Computed values

Ru (0001), bare, RuO4 adsorbed on a full inhibitor layer of methanesulfonic acid (bound by MeSO3H → CH3SO3* + ½ H2; 5.7 per nm²), at a gas pressure of 10 Pa, in a 1.57 nm² simulation cell by transition-state theory on r2SCAN+rVV10 (remark: not checked against measurements; each molecule is taken to wait as the bound ion; the adsorbed precursor is ionized, so this holds only at about one per cell; with estimated vibrations) -> lg θ_eq for molecular adsorption at 250 °C, with no reactions considered 0.0
gas-phase dissociation BH2Ph⁺ → BHPh + H⁺ by ωB97M-V//ωB97X-D3(BJ) (remark: not checked against measurements) -> 0 K dissociation energy 8.90 eV